Simulation summary

r2SCAN predicts that monoclinic alumina (Al₂O₃) [C2/c] has an enthalpy of formation of -3.3 eV atom⁻¹. In the lab, Al2O3 (phase not stated) shows a formation enthalpy of -1676 kJ/mol (298.15 K).

HSE06 gives trigonal NaY₂CuO₄ [P-3m1] an enthalpy of formation of -2.7 eV atom⁻¹.

r2SCAN+U gives orthorhombic Ca₇Cu₈NiO₁₆ [Amm2] an enthalpy of formation of -1.9 eV atom⁻¹.

r2SCAN gives Mn8CoNiPt6 [Cmmm] an enthalpy of formation of -0.6 eV atom⁻¹.

r2SCAN gives orthorhombic Cr₂Mn₇Si₂B₉ [Cmcm] an enthalpy of formation of -0.4 eV atom⁻¹.

r2SCAN gives tetragonal Zr₂Ir [I4/mcm] an enthalpy of formation of -0.7 eV atom⁻¹.

r2SCAN+rVV10 gives orthorhombic CsSi₃P₂ [Cmc2₁] an enthalpy of formation of -0.3 eV atom⁻¹.

r2SCAN gives orthorhombic Sc₉Rh₁₂Hg₅ [Cmmm] an enthalpy of formation of -0.8 eV atom⁻¹.

r2SCANh predicts that trigonal La₂IrTa₃O₁₂ [P-31m] has an enthalpy of formation of -3.0 eV atom⁻¹.

r2SCAN predicts that cubic Mg₂₆TiO₂₇ [Fm-3m] has an enthalpy of formation of -2.9 eV atom⁻¹.

r2SCAN+U+rVV10 gives Cr2Br3Cl3 [R3] an enthalpy of formation of -1.2 eV atom⁻¹.

r2SCAN+rVV10 predicts that Ba2SeF2 [I4/mmm] has an enthalpy of formation of -3.5 eV atom⁻¹.